Simulation summary

At the PET-OMat-S (machine-learned potential) level, CuNiGe3O8 [Cm] (-1.5% biaxial strain in the (100) plane) (remark: without LO-TO splitting) shows a top optical phonon of 711 cm-1.
At the hybrid DFT (HSE06) level, orthorhombic NaS3 [#44] (remark: without LO-TO splitting) shows a top optical phonon of 590 cm-1.
According to DFT (r2SCAN), orthorhombic ordered MgNi2As0.5P1.5 [#38] (remark: without LO-TO splitting) has a top optical phonon of 481 cm-1.
According to SevenNet-0 (machine-learned potential), LaAu2ZnGa2 [P-3m1] (remark: without LO-TO splitting) has a top optical phonon of 169 cm-1.